With PBEsol+SOC, we obtain for NiIr7 in Fm-3m a net magnetic moment of 0.22 μB/atom.
Calculations on LaCoO3 in Imma (on the lattice of LaAlO3) with HSE06 hybrid DFT yield a net magnetic moment of 0.00 μB/atom. Measurements on LaCoO3 (phase not stated) find a saturation moment per atom of 0.14 μB (epitaxial film under tensile strain).
With DFT (PBEsol), we obtain for W2Ti3C5 in P-6m2 a net magnetic moment of 0.03 μB/atom.
With r2SCAN meta-GGA, we obtain for Ru3NbN4 in Pm-3m (remark: doubtful) a net magnetic moment of 0.28 μB/atom.
With vdW-DF-cx, we obtain for VFe2Cu in I-4m2 (on the lattice of VCuPd2) (remark: doubtful) a net magnetic moment of 0.73 μB/atom.
With TPSS, we obtain for Ni2SiO4 in Fd-3m (+3% biaxial strain in the (111) plane, other dimensions held) a net magnetic moment of 0.57 μB/atom.
With TASK, we obtain for hexagonal gadolinium oxide in P-3m1 (-3.6% biaxial strain in the (10-10) plane, other dimensions held) a net magnetic moment of 2.80 μB/atom.
With r2SCAN meta-GGA, we obtain for TiFeO3 in Amm2 a net magnetic moment of 0.80 μB/atom.